Calculated properties

With PET-MAD-S 1.6 (machine-learned potential), we obtain for TaNb2Mo3 [I4/mmm] a mean atomic volume of 16.8 Å3/atom.